Simulation summary

| Formula | Case | Method | Result |
|---|---|---|---|
| sapphire (aluminum oxide) | Bi substituting for Al, defect charge -1, electron spin 1/2, point symmetry ~C3 | PBEsol on HSE06 geometries | net spin on all the Al atoms 0.06 electrons; net spin on all the Bi atoms 0.45 electrons; net spin on all the O atoms 0.48 electrons |
| wurtzite aluminum nitride | Pt substituting for Al, q = +2, S = 1/2, approximate Cs symmetry | r²SCAN on HSE06 geometries | net spin on all the Al atoms 0.05 electrons; net spin on all the N atoms 0.55 electrons; net spin on all the Pt atoms 0.40 electrons |